{"compound": "Cr4Ru", "space_group": "I4/m, No. 87", "system": "(001) biaxial strain, ε = -2%", "method": "PET-OMAD-S (machine-learned potential)", "remark": "without LO-TO splitting", "top zone-centre optical mode [1/cm]": 315}
{"compound": "chalcopyrite MgGeP2", "method": "MS1", "atomic volume [Å3/atom]": 22}